Computed values

crystal	symmetry	case	method	remark	result
Pd3Tl2S2	R-3m	neutral N interstitial, 28-atom cell	DFT (r2SCAN)	-	density of states within about 0.4 eV of the Fermi energy 0.470 states/eV per atom
monoclinic Zr2Hf3S5Se5	No. 8	isolated sheet, 2L	sX-LDA	-	calculated bandgap energy 1.0 eV
YbTl3	-	(111) film, about 8 Å thick	HSEsol	doubtful	density of states within about 0.2 eV of the Fermi energy 0.498 states/eV per atom
tetragonal CdAgCsTe2	No. 119	-	DSH	-	calculated largest energy gap near the Fermi level 2.097 eV; calculated highest occupied to lowest unoccupied eigenvalue gap 2.097 eV
tetragonal TiSr3O5	No. 140	point defect Rb_Sr (10-fold site), 1 out of 12	r2SCAN+D3(BJ)-ATM	-	substitutional energy 3.8 eV
rhombohedral Ga4PSb3	No. 160	point defect In_Ga (site 1 of 4), 1 out of 16	SG4	doubtful: it includes the strain energy of another functional's geometry	substitutional energy 0.5 eV
monoclinic Zr2Hf2S7Te	No. 6	-	DFT (r2SCAN)	-	density of states within about 0.4 eV of the Fermi energy 0.133 states/eV per atom
HfTiNiSi2	I-4m2	Zr substituting for Hf, 1 in 5	PET-OMAD-S+D3(BJ) (machine-learned potential)	-	substitutional energy -0.3 eV
Pt5Pd2Zn	C2/m	neutral Pt vacancy (next to 4 Pd, 6 Pt and 2 Zn), 32-atom cell	r2SCAN+SOC	-	density of states within about 0.4 eV of the Fermi energy 0.960 states/eV per atom
Ta3Mo	I4/mmm	(100) surface, 11.5 Å film	hybrid DFT (HSE06)	-	workfunction 4.8 eV
rhombohedral GaAg2AuLa4	No. 166	-	DFT (r2SCAN)	-	a 5.357 Å; c lattice constant 26.35 Å; calculated density 7.898 g/cc; average nearest-neighbor distance 3.249 Å; shortest nearest-neighbor distance 3.224 Å
hexagonal GaCuHf4C2	No. 187	neutral point defect Ga_Hf (site 2 of 2), 32-atom host supercell	DFT (r2SCAN)	-	density of states within about 0.4 eV of the Fermi energy 0.417 states/eV per atom
trigonal Ga4NP2As	No. 156	-	DFT-LDA	doubtful: it includes the strain energy of another functional's geometry	formation energy per atom -0.3 eV/atom
ZnCN2	C2	Ge substituting for N, 1 in 16	DFT-LDA	doubtful: it includes the strain energy of another functional's geometry	substitutional energy 4.8 eV
trigonal PdLiRbF6	No. 149	(11-20) face, t_film = 5.2 Å	BEEF-vdW	-	calculated direct band gap 1.050 eV
tetragonal Bi2In12AgCu	No. 139	-	DFT (r2SCAN)	-	calculated density 8.022 g/cc; average nearest-neighbor distance 3.122 Å; a 6.887 Å; c lattice constant 17.17 Å; average nearest-neighbor distance around Ag (CN = 12) 3.298 Å; average nearest-neighbor distance around Cu (CN = 12) 3.154 Å
Mo3S2Se4	-	neutral point defect V_Se (site 1 of 4) in a sheet, 27-atom host supercell	DFT (PBEsol)	doubtful	ionization potential 5.4 eV
tetragonal Ir3Hf2Mg	No. 123	-	DFT (r2SCAN)	doubtful	density of states within about 0.2 eV of the Fermi energy 0.383 states/eV per atom
α-quartz germanium oxide	No. 152	point defect Zn_Ge, 1 out of 9	DFT (r2SCAN)	-	a 5.056 Å; c lattice constant 5.624 Å; average nearest-neighbor distance at the 4-coordinate dopant site 1.871 Å; volumetric strain based on volume per atom 1.125 %
rhombohedral Ni3RuSi4	No. 146	neutral point defect V_Si (next to 5 Ni, 2 Ru and 6 Si), 32-atom host supercell	hybrid DFT (HSE06)	-	density of states within about 0.4 eV of the Fermi energy 0.214 states/eV per atom
trigonal TiLiCsF6	No. 149	(11-20) face, t_film = 10.6 Å	N12-SX	-	calculated direct band gap 4.344 eV
vanadium(IV) selenide	-	neutral point defect Vac_V in a sheet, 36-atom host supercell	DFT (r2SCAN)	-	net magnetic moment of the simulation cell (spin only) 11 Bohr magnetons; highest spin magnetic moment among all atomic sites 1.206 Bohr magnetons
rhombohedral Bi2ScCa	No. 166	point defect Sb_Bi, 1 out of 14	DFT (r2SCAN)	-	substitutional energy -0.4 eV
monoclinic ZnCd5S6	No. 6	neutral point defect V_Cd (site 4 of 5), 24-atom host supercell	DFT (PBEsol)	doubtful	net magnetic moment of the simulation cell (spin only) 0.258 Bohr magnetons; highest spin magnetic moment among all atomic sites 0.072 Bohr magnetons
tetragonal GaPdRuHf	No. 119	(100) face, t_film = 6.3 Å	HSEsol	-	calculated bandgap energy 0.0 eV
hexagonal Ir3Ru3W2	No. 187	point defect Hf_W (site 1 of 2), 1 out of 6	rMS-RPBEl	-	density of states within about 0.4 eV of the Fermi energy 0.702 states/eV per atom
Pb3S2Se	C2/c	(010) surface, 12.7 Å film	DFT (PBEsol)	-	surface formation energy 0.4 J m⁻²
orthorhombic GaRu2V2	No. 63	-	optB86b-vdW	-	density of states within about 0.2 eV of the Fermi energy 0.501 states/eV per atom
rhombohedral NiCoMo2Si2	No. 160	point defect Sb_Si (4-fold site), 1 out of 8	hybrid DFT (HSE06)	doubtful: the k-mesh, or the interpolation on it, may be too coarse	density of states within about 0.4 eV of the Fermi energy 0.642 states/eV per atom
monoclinic B5As3Sb2	No. 5	(100) face, t_film = 15.7 Å	hybrid DFT (HSE06)	doubtful: it includes the strain energy of another functional's geometry	surface formation energy 1.8 J m⁻²
rhombohedral CdPb3Se3Te	No. 160	neutral point defect Te_Se (site 1 of 3), 32-atom host supercell	DD-RSH-CAM	-	calculated largest energy gap near the Fermi level 0.890 eV; calculated highest occupied to lowest unoccupied eigenvalue gap 0.890 eV
AgMnSe2	P-3m1	(10-10) surface, 6.5 Å film	hybrid DFT (HSE06)	doubtful: it includes the strain energy of another functional's geometry	surface formation energy 0.3 J m⁻²